formula  space group  case  method  remark  dopant segregation energy at the site closest to the fault plane, taken from the side of the polar fault with the lower dopant energy, negative values meaning segregation is favored [eV]  dopant segregation energy at the most favorable site near the fault, taken from the side of the polar fault with the lower dopant energy, negative values meaning segregation is favored [eV]
indium(III) arsenide (InAs)  F-43m  Si on In's site at the coherent twin boundary on (111), twinned by rotation, not reflection, net charge +1  r2SCAN  not checked against measurements  0.030  -0.012